First-principles data

Crystal; Symmetry; Case; Theory; Result
Cd5Se2Te3; R3m, rhombohedral; applied [1-100]–[11-20] shear of +3.38%; PBEsol+D3; "strain-induced change in total energy 1.344 meV/atom; shear stress 0.464 GPa"
SnCuAg; I4/mmm, tetragonal; -2.4% uniaxial strain parallel to [110]; GGA-PBE; "density of states within about 0.2 eV of the Fermi energy 0.316 states/eV per atom; strain-induced change in total energy 2.421 meV/atom; axial stress under uniaxial loading (tensile positive) -1.692 GPa"
TaCrS2Se2; P3m1, trigonal; -; rev-vdW-DF2; "cell length a 3.265 Å; c-axis lattice parameter 12.36 Å; crystallographic density D_x 6.625 g/cm3; average distance from each atom to its closest neighbor 2.436 Å; shortest Cr–neighbor distance in the first coordination shell 2.336 Å; largest Cr–ligand distance in the first coordination shell 2.458 Å"
MgP2SnS6; -; sheet; HSEsol; ionization energy 6.30 eV